Simulation summary

* (001)-oriented anatase TiO₂ after surface hydroxylation (4.7 × 10¹⁴ terminal OH groups/cm²), surface Ti atom (bonded to 5 O, and to N of the adsorbate; 1.6 Å below the adsorbate-free surface's top heavy atom) beside intact adsorbed aniline, coverage 0.78 per nm²: PBEsol ΔSCF on r²SCAN+rVV10 geometries (remark: the real surface's full reconstruction is left out; less sure, as electrons probably drifted into a level that the hole pulls down; less sure for a transition metal in a compound) Ti 2p3/2 CLS relative to the substrate component -0.18 eV